ordered Ta₀.₅Nb₀.₅Zn₂Ga(111) (space group P4/mmm, #123) by r2SCAN meta-GGA → γ_surf 1.8 J m⁻²
kotulskite (palladium monotelluride), (10-11) facet by r2SCAN meta-GGA → γ_surf 0.4 J m⁻²
Rb₂SnTe₄(011) (space group Pnma, #62) by r2SCAN+rVV10 (remark: perhaps lowered by a distortion) → γ_surf 0.3 J m⁻²
Pd2AgSi3Sb2P6 (space group I-42m), (112) surface by DFT (PBEsol) → γ_surf 0.9 J m⁻²
Zn12GaAl3Sb8Te10 (space group P1), (01-1) surface by r2SCAN meta-GGA (remark: may be polar) → γ_surf 0.4 J m⁻²
Tc₄C(01-12) (space group R-3m, #166) by r2SCAN meta-GGA → γ_surf 2.8 J m⁻²
BiIn₂GaO₅(10-11) (space group P-6m2, #187) by r2SCAN meta-GGA → γ_surf 1.0 J m⁻²
Mg₄P₆N₁₂Te(110) (space group I-43m, #217) by r2SCAN meta-GGA (remark: may be polar) → γ_surf 2.1 J m⁻²
MnBe3 (space group Pm-3m), (100) surface by DFT (PBEsol) → γ_surf 2.9 J m⁻²
Au3Sn2Si3P6 (space group I-43m), (110) surface by r2SCAN meta-GGA → γ_surf 0.8 J m⁻²
tantalum carbide (TaC) (space group P6₃/mmc, #194), (10-11) facet by DFT (PBEsol) → γ_surf 3.2 J m⁻² [experimental value: TaC (phase not stated): mean surface energy 1.29 J/m² (1373 K)]
Ba₄AgHgSnSb(01-12) (space group R3m, #160) by r2SCAN+rVV10 → γ_surf 0.6 J m⁻²
Cs₈Ag₃(10-13) (space group P-3m1, #164) by r2SCAN meta-GGA (remark: perhaps lowered by a distortion) → γ_surf 0.1 J m⁻²
rock salt tin monophosphide(111) (space group Fm-3m, #225) by r2SCAN meta-GGA → γ_surf 0.3 J m⁻²
HoPt7Ge2 (space group I4/mmm), (114) surface by r2SCAN meta-GGA → γ_surf 1.6 J m⁻²
MnFeNi₂B₄(210) (space group Pm, #6) by r2SCAN meta-GGA → γ_surf 1.9 J m⁻²
chalcopyrite magnesium silicon phosphide(102) (space group I-42d, #122) by r2SCAN meta-GGA → γ_surf 0.9 J m⁻²
fluorite-type CoSi2 (space group Fm-3m), (331) surface, no spin by r2SCAN meta-GGA → γ_surf 1.9 J m⁻²
Ni₅Si₃(102) (space group Amm2, #38), spin-restricted by r2SCAN meta-GGA → γ_surf 1.5 J m⁻²
Sm₂B₄O₉(10-1) (space group P-1, #2) by r2SCAN meta-GGA → γ_surf 0.9 J m⁻²
rock salt germanium selenide(110) by r2SCAN meta-GGA (remark: perhaps lowered by a distortion) → γ_surf 0.2 J m⁻²
orthorhombic potassium aluminate(001) by r2SCAN+rVV10 → γ_surf 1.5 J m⁻²
Ba₂Ge₃O₈(01-11) (space group P-3, #147) by r2SCAN meta-GGA → γ_surf 0.5 J m⁻²
RbSbS₂(111) (space group C2/c, #15) by r2SCAN+rVV10 → γ_surf 0.3 J m⁻²
Nb₆InSb(312) (space group Pm-3, #200) by DFT (PBEsol) → γ_surf 2.2 J m⁻²
ZnBe₃Se₄(210) (space group Pmn2₁, #31) by r2SCAN+rVV10 → γ_surf 0.6 J m⁻²
MgMnSe₂(112) (space group P-4m2, #115) by r2SCAN meta-GGA → γ_surf 0.5 J m⁻²
TbGa₃(20-21) (space group P6₃/mmc, #194) by r2SCAN meta-GGA → γ_surf 1.1 J m⁻²
BaCu₂(10-12) (space group P6/mmm, #191) by r2SCAN meta-GGA → γ_surf 0.7 J m⁻²
Tl₂MgNiGaAl₉F₃₆(012) (space group P-1, #2) by r2SCAN meta-GGA (remark: perhaps lowered by a distortion) → γ_surf 0.8 J m⁻²
ReMnB₄(012) (space group Pmmn, #59) by r2SCAN meta-GGA → γ_surf 3.1 J m⁻²
GeSi₂O₆(103) (space group P4₃2₁2, #96) by r2SCAN meta-GGA (remark: may be polar) → γ_surf 1.5 J m⁻²